First-principles data

## ordered Si$_{0.5}$Ge$_{0.5}$ [Pmm2], +1.6% equibiaxial strain in (001)
PET-OMat-S (machine-learned potential) results
energy relative to the unstrained cell: 4.577 meV/atom
mean in-plane stress, positive in tension: 2.098 GPa

## Fe$_2$Co$_3$Ga [P4/mmm], +3% (100) biaxial strain, out-of-plane dimension fixed
DFT-PBEsol results
remark: doubtful
energy relative to the unstrained cell: 24.97 meV/atom

## LuYO$_3$ [P3m1], ε_[11$\bar{2}$0] = +0.5%, uniaxial
PET-OMat-S (machine-learned potential) results
energy relative to the unstrained cell: 0.031 meV/atom
uniaxial stress, positive in tension: 0.187 GPa

## CaMnSnO$_4$ [Imma], uniaxial ε_[100] = +3%, ε$_⊥$ = 0
rigid-ion Morse (force field) results
energy relative to the unstrained cell: 8.126 meV/atom
uniaxial stress, positive in tension: 6.118 GPa

## MgAgP [Pnma], +3% equibiaxial strain in (001)
CHGNet 0.3.0+D3(BJ) (machine-learned potential) results
energy relative to the unstrained cell: 5.761 meV/atom
mean in-plane stress, positive in tension: 2.399 GPa

## RbAu$_4$In$_2$ [I4/mcm], uniaxial ε_[001] = +1.6%, ε$_⊥$ = 0
DFT (r2SCAN) results
remark: doubtful
energy relative to the unstrained cell: 3.421 meV/atom

## CV$_2$ [P$\bar{3}$m1], +2.25% (0001) biaxial strain, out-of-plane dimension fixed
GFN1-xTB (tight binding) results
energy relative to the unstrained cell: 12.74 meV/atom
mean in-plane stress, positive in tension: 6.731 GPa

## ordered Sn$_{0.1}$Si$_{0.4}$Ge$_{0.5}$ [Imm2], +4.5% shear, axes [001] and [100]
DFT-PBE results
energy relative to the unstrained cell: 8.801 meV/atom
shear stress: 2.661 GPa

## hexagonal-diamond Ge [P6$_3$/mmc], uniaxial ε_[11$\bar{2}$0] = +2.4%, ε$_⊥$ = 0
Tersoff (force field) results
energy relative to the unstrained cell: 6.317 meV/atom
uniaxial stress, positive in tension: 3.628 GPa

## diamond (C), +3% (001) biaxial strain, out-of-plane dimension fixed
DFT-PBEsol results
energy relative to the unstrained cell: 35.85 meV/atom
mean in-plane stress, positive in tension: 32.16 GPa

## ordered Sn$_{0.5}$Si$_{0.5}$O$_2$ [C2], +1.5% equibiaxial strain in (100)
SevenNet-l3i5 (machine-learned potential) results
energy relative to the unstrained cell: 1.308 meV/atom
mean in-plane stress, positive in tension: 0.720 GPa

## ordered Ga$_{1.5}$Al$_{0.5}$O$_3$ [Cm], +1.5% shear, axes [100] and [010]
GFN1-xTB (tight binding) results
energy relative to the unstrained cell: 0.602 meV/atom
shear stress: 1.164 GPa

## MgTaNbO$_6$ [P$\bar{4}$2$_1$m], -3.6% equibiaxial strain in (001)
DFT-PBEsol results
energy relative to the unstrained cell: 32.20 meV/atom
mean in-plane stress, positive in tension: -12.64 GPa

## Co$_4$NiSi$_{10}$ [C2/m], ε_[010] = -3.6%, uniaxial
GFN1-xTB (tight binding) results
energy relative to the unstrained cell: 5.711 meV/atom
uniaxial stress, positive in tension: -3.407 GPa

## NbRuRhCo [Pmmm], +1.5% equibiaxial strain in (001)
PET-OMat-S (machine-learned potential) results
energy relative to the unstrained cell: 6.890 meV/atom
mean in-plane stress, positive in tension: 5.153 GPa

## beta-NaFeO2-type ZnGeN$_2$, +2% equibiaxial strain in (001)
MACE-MPA-0 (machine-learned potential) results
energy relative to the unstrained cell: 11.01 meV/atom
mean in-plane stress, positive in tension: 7.150 GPa

## ReO3-type WO$_3$, +0.75% equibiaxial strain in (110)
SevenNet-0 (machine-learned potential) results
energy relative to the unstrained cell: 1.987 meV/atom
mean in-plane stress, positive in tension: 2.921 GPa

## CdI2-type MgBr$_2$ [P$\bar{3}$m1], +1% (0001) biaxial strain, out-of-plane dimension fixed
PBE+D3(BJ) results
energy relative to the unstrained cell: 1.064 meV/atom
mean in-plane stress, positive in tension: 0.740 GPa

## In$_2$O$_3$ [P3$_1$21], +1% (11$\bar{2}$0) biaxial strain, out-of-plane dimension fixed
MACE-MPA-0 (machine-learned potential) results
energy relative to the unstrained cell: 2.487 meV/atom
mean in-plane stress, positive in tension: 3.047 GPa

## MgPb4S3Se2 [Cm], +3% shear strain between [001] and [010]
PET-OMAD-S (machine-learned potential) results
energy relative to the unstrained cell: 2.898 meV/atom
shear stress: 1.221 GPa

## Ni8GeSi7 [Pm], +3.6% uniaxial strain along [001]
DFT (LDA) results
remark: doubtful: it includes the strain energy of another functional's geometry
energy relative to the unstrained cell: 12.68 meV/atom

## Pb$_2$SnSSe$_2$ [Immm], ε_[100] = -1.5%, uniaxial
DFT-PBEsol results
energy relative to the unstrained cell: 1.176 meV/atom
uniaxial stress, positive in tension: -0.902 GPa

## VCuO$_4$ [Imma], uniaxial ε_[001] = +3%, ε$_⊥$ = 0
DFT-PBE results
energy relative to the unstrained cell: 0.164 meV/atom
uniaxial stress, positive in tension: 0.572 GPa

## ordered W$_{0.5}$Mo$_{1.5}$N [Cm], -1.5% equibiaxial strain in (001)
PET-OMAD-S (machine-learned potential) results
energy relative to the unstrained cell: 9.968 meV/atom
mean in-plane stress, positive in tension: -8.957 GPa

## In$_6$Se$_5$S, 2D form, +2% uniaxial strain along the shortest lattice vector
DFT-PBEsol results
energy relative to the unstrained cell: 2.100 meV/atom
uniaxial stress, positive in tension: 0.970 N/m

## WSiC$_2$ [P3m1], -3.6% (0001) biaxial strain, out-of-plane dimension fixed
DFT (r2SCAN) results
remark: doubtful: it includes the strain energy of another functional's geometry
energy relative to the unstrained cell: 71.58 meV/atom

## ordered Ga$_{0.5}$Al$_{0.5}$N [P3m1], ε_[11$\bar{2}$0] = -1%, uniaxial
PET-MAD-S 1.6 (machine-learned potential) results
energy relative to the unstrained cell: 1.025 meV/atom
uniaxial stress, positive in tension: -3.125 GPa

## Nb$_3$AsP$_2$ [C2], +0.8% equibiaxial strain in (100)
DFT-PBEsol results
energy relative to the unstrained cell: 2.355 meV/atom
mean in-plane stress, positive in tension: 2.849 GPa

## Ga$_5$AlN$_5$P [P3m1], +1.5% equibiaxial strain in (0001)
PET-OMAD-S (machine-learned potential) results
energy relative to the unstrained cell: 5.631 meV/atom
mean in-plane stress, positive in tension: 4.689 GPa

## ZnIn2S4 [P63mc], -3% uniaxial strain along [1-100]
PET-OMat-S+D3(BJ) (machine-learned potential) results
energy relative to the unstrained cell: 4.728 meV/atom
uniaxial stress, positive in tension: -2.197 GPa

## MgCdSn$_2$Se$_4$ [Cmmm], ε_[001] = +0.8%, uniaxial
SevenNet-l3i5 (machine-learned potential) results
energy relative to the unstrained cell: 0.263 meV/atom
uniaxial stress, positive in tension: 0.422 GPa

## ordered PbS$_{0.5}$Se$_{0.5}$ [C2/m], +2% equibiaxial strain in (001)
PET-MAD-S 1.6 (machine-learned potential) results
energy relative to the unstrained cell: 6.166 meV/atom
mean in-plane stress, positive in tension: 1.728 GPa